We ran DFT (r2SCAN) on the (303̄4) twin grain boundary in WC-structure TaN (remark: a lower structure may exist) and found that its shortest distance between two nitrogen atoms is 2.44 Å, its shortest N-Ta distance is 2.07 Å and its shortest distance between two tantalum atoms is 2.83 Å.
We ran DFT (r2SCAN) on the Σ9 (111)/(-1-15)[1-10] asymmetric tilt grain boundary in rock-salt TiN (remark: a lower structure may exist) and found that its shortest nitrogen-nitrogen distance is 2.45 Å, its minimum N-Ti distance is 1.90 Å and its shortest titanium-titanium distance is 2.73 Å.
When V₈N in P4₂/mnm is calculated with rev-vdW-DF2, the closest N–N separation is 2.955 Å, the minimum N-V distance is 1.934 Å and the closest V–V separation is 2.478 Å.